First-principles data

MS1 predicts that the TiMoN (1 0 0) surface [P4/nmm, tetragonal] (4.6 Å thick film) has a WF of 3.52 eV.
r2SCAN predicts that the Sc₂AgGa₂ (1 0 0) surface [P4/mbm, tetragonal] (10.1 Å thick film) has a WF of 3.71 eV.
vdW-DF2 predicts that a sheet of TaMo₂Se₆ [Cm, monoclinic] (number of layers: 2) has a WF of 5.71 eV.
LDA predicts that the ScIrGa (1 0 0) surface [Pnma, orthorhombic] (6.3 Å thick film) has a WF of 3.03 eV.